DFT results

formula & symmetry & case & method & remark & result \\
\hline
Si dangling bond (three O back bonds) near the interface of SiO2 with the polar faces of 4H-SiC & - & 4.6 Å into the amorphous SiO2 from interface 1, the Si face, (0001), of 4H-SiC against SiO2, total charge 0, reaction: Si-H + H′2 → Si-H′ + HH′ & HISS & one path at one site in one model; the same calculation in HSE06 missed its lab check & forward energy barrier 3.00 eV; back-reaction barrier, Eb,rev 2.98 eV; reaction energy (negative = exothermic) 0.02 eV \\
amorphous gallium zinc oxide with an atomic Ga:Zn ratio of 1:2 & - & Zn atom (bonded to 4 O at 1.91 to 2.18 Å), defect-free quenched configuration #1 & HSE06 on r2SCAN geometries & such values missed their lab check; a learned potential made the glass & ⁶⁷Zn NQCC (C_Q) 26.0 MHz \\
monoclinic HfO2 & P2_1/c, No. 14 & F-vacancy pair (F_O–V_O), lowest-energy structure on the migration pathway & r2SCAN & a rival form or path lies close; not checked against measurements & relaxation volume for q = +1, EF at the VBM -2.0 Å³; relaxation volume at charge +1, Fermi level at the bottom of the conduction band -1.2 Å³ \\
gaseous ZrCl4(AsH3)⁺ & - & doublet, cation of: (arsine)tetrachlorozirconium & ωB97X-D3(BJ) & - & vibrational zero-point energy 0.818 eV \\
low-density amorphous InGaZnO4 (5.53 g/cm³) & - & O atom (bonded to 2 In and 1 Ga at 1.86 to 2.10 Å), defect-free quenched configuration #6 & r2SCAN & such values missed their lab check; a learned potential made the glass & ¹⁷O quadrupole coupling C_Q (eQV_zz/h) 4.91 MHz; asymmetry ηQ of the quadrupole coupling tensor 0.17 \\
gas-phase dissociative ionization e⁻ + GaMeBr → GaMe⁺ + Br + 2 e⁻ & - & - & ωB97M-V//ωB97X-D3(BJ) & not checked against measurements & thermochemical threshold at 0 K 10.06 eV \\
clean Ir(111) & - & C atom (in C3H9AlN; bonded to 3 H and N; one of 3 alike) of reacted AlH3(NMe3) (split into C3H9AlN (on Ir) and 3 × H (on Ir)), 0.98 nm⁻² coverage & PBEsol ΔSCF on r2SCAN+rVV10 geometries & not checked against measurements; other products may be lower; the hole is probably overscreened in this small cell; a charge-transfer final state, so the main line may lie higher & core-level C 1s binding-energy shift (relative to C bonded to 3 H and N in gaseous AlH3(NMe3), after adding the adsorbate-free surface's work function) 1.07 eV \\
slab of Si(100)-(2×1) with each dimer atom capped by one H and 6.8 caps per nm² subsequently exchanged for Cl & - & recoil ejection of Cl from the surface, outward normal impulse on an outermost chlorine atom bound to 1 surface silicon atom, recoil energy 5.111 eV, one trajectory in a 1.18 nm² simulation cell at 0 K & r2SCAN molecular dynamics & - & Cl height change z(10.13 fs) − z(0) 0.51 Å; Cl height change z(22.51 fs) − z(0) 1.04 Å; Cl height change z(38.02 fs) − z(0) 1.57 Å; Cl height change z(58.61 fs) − z(0) 2.08 Å; Cl height change z(82.46 fs) − z(0) 2.53 Å \\
bare Mo(110) & - & C atom (bonded to 3 H and C; one of 2 alike) of intact adsorbed Ru(EtCp)2, coverage 0.89 per nm² & r2SCAN ΔSCF on r2SCAN+rVV10 geometries & not checked against measurements; partly dissociated, with a bond stretched by over 18% & core-level C 1s binding-energy shift (relative to C bonded to 3 H and C in gaseous Ru(EtCp)2, after adding the adsorbate-free surface's work function) -0.96 eV; initial-state part of the C 1s shift (relative to C bonded to 3 H and C in gaseous Ru(EtCp)2, after adding the adsorbate-free surface's work function) 1.63 eV; final-state (screening) part of the C 1s shift (relative to C bonded to 3 H and C in gaseous Ru(EtCp)2, after adding the adsorbate-free surface's work function) -2.59 eV \\
defect-free O site near the all-amorphous interface of HfO2 on InGaZn4O7 & - & 4.0 Å into the amorphous InGaZn4O7 from interface 1, total charge +1, reaction: O-H → H on another O, sought towards the channel's middle & HISS & one path at one site in one model; may include a change elsewhere in the stack; not checked against measurements & forward energy barrier 0.99 eV; back-reaction barrier, Eb,rev 1.30 eV; reaction energy (negative = exothermic) -0.30 eV \\
amorphous SiO2 surface with an OH density of 4.1 nm⁻² & - & reaction O-H* + HfCp2Cl2 → O-Hf(C5H5)Cl2* + CpH (HfCp2Cl2 = dichlorobis(cyclopentadienyl)hafnium) at a full inhibitor layer of (dimethylamino)trimethylsilane (bound by SiMe3(NMe2) + H* → SiC3H9* + C2H7N; 2.8 per nm²), less one molecule per cell,, surface cell area 1.45 nm² & HSE06-D3(BJ)//r2SCAN+rVV10 & not checked against measurements; one patch of a glass that a learned potential made; the slab has a lower form & ΔE‡ relative to the separated reactants 1.26 eV; barrier height measured from the adsorbed state 2.21 eV; change in transition-state energy on inhibition, inhibited minus uninhibited, most favourable site on each surface 1.14 eV; energy of the adsorbed products relative to the separated reactants 0.14 eV; reaction energy from the separated reactants to the separated products 0.04 eV \\
Ge & Fd-3m, No. 227 & ordered alloy with silicon at a site fraction x = 1/8 on the germanium sublattice, P-43m Ge7Si cell, zero net charge, [111] tensile loading, transverse and shear stresses relaxed & r2SCAN & - & transverse strain perpendicular to the loading direction and to [1-10] at 1% tensile strain -0.1 %; transverse strain perpendicular to the loading direction and to [1-10] at 2.5% tensile strain -0.3 %; transverse strain perpendicular to the loading direction and to [1-10] at 5% tensile strain -0.5 %; transverse strain perpendicular to the loading direction and to [1-10] at 7.5% tensile strain -0.7 %; transverse strain perpendicular to the loading direction and to [1-10] at 10% tensile strain -1.0 %; transverse strain perpendicular to the loading direction and to [1-10] at 12.5% tensile strain -1.0 % \\
elementary step cyclo[C(CHCH3)CHCH(O)CHCH]* → cyclo[C(CCH3)CHCH(O)CHCH]* + H* on the Ru(10-11) surface & - & - & harmonic transition-state theory on r2SCAN+rVV10//rev-vdW-DF2 & the same calculation in rev-vdW-DF2 missed its lab check on barriers & 200 °C forward rate constant, log10(k/s⁻¹) 9.5; 300 °C forward rate constant, log10(k/s⁻¹) 10.2; 400 °C forward rate constant, log10(k/s⁻¹) 10.6; common logarithm of the rate constant of the back reaction in s⁻¹ per site, at 300 °C and unit coverages 6.6 \\
the gas-phase dissociative electron attachment e⁻ + SnHMe2 → SnMe2⁻ + H & - & - & ωB97M-V//ωB97X-D3(BJ) & not checked against measurements & thermochemical threshold at 0 K 1.24 eV \\
amorphous indium gallium zinc oxide with an atomic ratio of In:Ga:Zn = 3:1:1 & - & In atom (with a share of the trapped electrons; neighbours O at 2.12, 2.12, 2.23, 2.33 and 2.64 Å; nearest metal In at 2.78 Å; 3.52 Å from the defect) at interstitial H (charge -1; as a hydroxyl; nearest metals Zn at 2.5 Å, Ga at 2.5 Å, Zn at 2.5 Å, In at 2.6 Å and In at 2.8 Å) & r2SCAN ΔSCF & not checked against measurements; a learned potential made the glass; it may ionize in a larger cell; metals trap two of the electrons, and in HSE06 such forms are almost never as stable as charge +1; includes a lasting rearrangement of the glass; without the cell's charged background, about 0.2 eV higher per unit of positive charge & EB(In 3d) − ⟨EB(In 3d, defect-free film)⟩ -0.46 eV \\
Al & Fm-3m & N-S pair (interstitial N and S off-centre on a vacant Al site), 108-site supercell, 4.54 Å apart, sharing no host neighbours, N beside 4 Al, S beside 3 Al & r2SCAN & - & relaxation volume change ΔV_rel on pairing -0.1 Å³; greatest distance moved by a host atom 0.13 Å; q_Bader(N) -2.47 e; d_min(N-Al) 1.84 Å; q_Bader(S) -1.78 e; d_min(S-Al) 2.40 Å \\